Simulation summary

rev-vdW-DF2 gives the reaction Ru(EtCp)(dmpd)* + O* → Ru(cyclo[C(CHCH3)CHCHCHCH])(dmpd)* + OH* on Ru(10-11) (dmpd: 2,4-dimethylpentadienyl) (remark: this method puts whole depositions too far uphill; close to its periodic image, so may depend on the cell's size) a ΔE<sub>rxn</sub> (species adsorbed separately) of -2.46 eV.